ordered WTaGe0.5Si3.5 [Pm]; MACE-MPA-0 (machine-learned potential); polycrystalline shear modulus in the Voigt-Reuss-Hill approximation: 153.1 GPa; VRH-averaged elastic modulus E: 376.5 GPa